Computed values

tetragonal Cs₂AgMgF₆ [P4/mmm, tetragonal], u: 5.5, double counting: following, kelvin: 600 by PBEsol+DMFT at 600 K with U = 5.5 eV, paramagnetic → paramagnet's gap by DMFT 1.5 eV, paramagnet's largest lasting local moment along one axis by DMFT 0.8 μB, largest instantaneous local moment along one axis by DMFT 0.93 μB
cubic ScFe₂ [Fd-3m, cubic], double counting: fixed, kelvin: 600 by PBEsol+DMFT at 600 K with a fixed double counting, paramagnetic → paramagnet's gap by DMFT 0.0 eV, mass enhancement by DMFT 2.4, electronic heat capacity coefficient γ by DMFT, per formula unit 39.4 mJ/(mol K²), paramagnet's largest lasting local moment along one axis by DMFT 1.1 μB, largest instantaneous local moment along one axis by DMFT 2.07 μB
tetragonal SrTi₂Sb₂O [P4/mmm, tetragonal] by PBEsol+DMFT at 600 K with a fixed double counting, paramagnetic → paramagnet's gap by DMFT 0.0 eV, mass enhancement by DMFT 1.4, electronic heat capacity coefficient γ by DMFT, per formula unit 11.9 mJ/(mol K²), largest instantaneous local moment along one axis by DMFT 1.54 μB, paramagnet's largest lasting local moment along one axis by DMFT 0.3 μB
CsFeO2 [I-42d], double counting: following, kelvin: 600 by PBEsol+DMFT at 600 K, paramagnetic → paramagnet's gap by DMFT 3.9 eV, paramagnet's largest lasting local moment along one axis by DMFT 4.6 μB, largest instantaneous local moment along one axis by DMFT 4.67 μB
tetragonal Ti₄FeGe₃ [I4/mcm, tetragonal], double counting: fixed, kelvin: 600 by PBEsol+DMFT at 600 K with a fixed double counting, paramagnetic → paramagnet's gap by DMFT 0.0 eV, mass enhancement by DMFT 2.4, electronic heat capacity coefficient γ by DMFT, per formula unit 80.3 mJ/(mol K²), paramagnet's largest lasting local moment along one axis by DMFT 1.2 μB, largest instantaneous local moment along one axis by DMFT 2.08 μB
orthorhombic Sr₂Mn₂O₅ [Pbam, orthorhombic], double counting: following, kelvin: 600 by PBEsol+DMFT at 600 K, paramagnetic → paramagnet's gap by DMFT 1.3 eV, paramagnet's largest lasting local moment along one axis by DMFT 3.8 μB, largest instantaneous local moment along one axis by DMFT 3.94 μB
orthorhombic ZrTi₂Cr₃Ge₃ [Amm2, orthorhombic], double counting: fixed, kelvin: 600 by PBEsol+DMFT at 600 K with a fixed double counting, paramagnetic → paramagnet's gap by DMFT 0.0 eV, mass enhancement by DMFT 3.3, electronic heat capacity coefficient γ by DMFT, per formula unit 148.2 mJ/(mol K²), lasting local moment by DMFT 2.0 μB, instantaneous local moment by DMFT 2.80 μB
orthorhombic VCo₅Pt₂ [Pmmn, orthorhombic] by PBEsol+DMFT at 600 K with a fixed double counting, paramagnetic → paramagnet's gap by DMFT 0.0 eV, mass enhancement by DMFT 2.0, electronic heat capacity coefficient γ by DMFT, per formula unit 85.3 mJ/(mol K²), largest instantaneous local moment along one axis by DMFT 1.89 μB, paramagnet's largest lasting local moment along one axis by DMFT 1.0 μB
CoVO3 [P-1], double counting: fixed, kelvin: 600 by PBEsol+DMFT at 600 K with a fixed double counting, paramagnetic → paramagnet's gap by DMFT 0.0 eV, mass enhancement by DMFT 1.7, electronic heat capacity coefficient γ by DMFT, per formula unit 26.5 mJ/(mol K²), paramagnet's largest lasting local moment along one axis by DMFT 2.7 μB, largest instantaneous local moment along one axis by DMFT 2.80 μB
CaLaNi8C2 [P6/mmm] by PBEsol+DMFT at 600 K with a fixed double counting, paramagnetic → paramagnet's gap by DMFT 0.0 eV, mass enhancement by DMFT 1.4, electronic heat capacity coefficient γ by DMFT, per formula unit 25.1 mJ/(mol K²), largest instantaneous local moment along one axis by DMFT 1.03 μB, paramagnet's largest lasting local moment along one axis by DMFT 0.2 μB
hexagonal TiMnGe [P-62m, hexagonal], double counting: fixed, kelvin: 600 by PBEsol+DMFT at 600 K with a fixed double counting, paramagnetic → paramagnet's gap by DMFT 0.0 eV, paramagnet's largest lasting local moment along one axis by DMFT 2.1 μB, largest instantaneous local moment along one axis by DMFT 2.77 μB
tetragonal KCo₂Te₂ [I4/mmm, tetragonal], double counting: fixed, kelvin: 600 by PBEsol+DMFT at 600 K with a fixed double counting, paramagnetic → paramagnet's gap by DMFT 0.0 eV, mass enhancement by DMFT 2.0, electronic heat capacity coefficient γ by DMFT, per formula unit 42.9 mJ/(mol K²), paramagnet's largest lasting local moment along one axis by DMFT 0.7 μB, largest instantaneous local moment along one axis by DMFT 1.56 μB